DFT results

crystal	case	method	substitution energy [eV]
NiAs-type zirconium monotelluride	Pb_Zr, 1-in-18 replacement	PBEsol	2.87